DFT results

Within HSE12+SOC, Pt2TiSe3Te3 [P3m1, trigonal] is found to have a density of states within about 0.2 eV of the Fermi level of 0.134 states/eV per atom.
Within PBEsol, Zn3SnS4 [P4/mmm] is found to have a density of states within about 0.2 eV of the Fermi level of 0.175 states/eV per atom.
Zr2SSeTe2 [P3m1] (+0.5% uniaxial strain along [11-20]) was studied in HSE06+D3(BJ), where its density of states within about 0.2 eV of the Fermi level equals 0.108 states/eV per atom, its energy relative to the unstrained cell equals 0.174 meV/atom and its uniaxial stress, positive in tension equals 0.430 GPa.
Within LDA (VWN), TaB [Cmcm] is found to have a density of states within about 0.2 eV of the Fermi level of 0.215 states/eV per atom and a mean Fermi velocity of 6.531 10⁵ m/s.
CuAuZn2 [P4/mmm, tetragonal] was studied in HSE06, where its density of states within about 0.2 eV of the Fermi level equals 0.199 states/eV per atom and its mean Fermi velocity equals 14.64 10⁵ m/s.
W6VTi [P4/mmm, tetragonal] was studied in HSE06 (remark: doubtful: the average over energy may be far from the value at the Fermi level itself, and can even change the other way), where its density of states within about 0.2 eV of the Fermi level equals 0.505 states/eV per atom.
Mg6Si2N [Fm-3m, cubic] was studied in r²SCAN, where its density of states within about 0.2 eV of the Fermi level equals 0.415 states/eV per atom.
Within SCAN, Pb2HgSnS4 [Pmm2] is found to have a density of states within about 0.2 eV of the Fermi level of 0.111 states/eV per atom.